Calculated properties

At the binary-encounter-Bethe (BEB) theory on G0W0 levels//ωB97X-D3(BJ) level, gaseous EtCp (name: ethylcyclopentadienyl radical) (remark: this method missed its lab check) shows a peak total electron-impact ionization cross section of 18.0 Å². According to DD-RSH-CAM, substitutional fluorine on the oxygen site in C-type La2O3 (remark: r2SCAN misplaces the host's 4f levels; a less sure level; may be too shallow; the host's gap may be too wide; this method missed its lab check) has a transition level above valence band (+1/0) of 5.33 eV and a transition level below conduction band (+1/0) of 0.89 eV.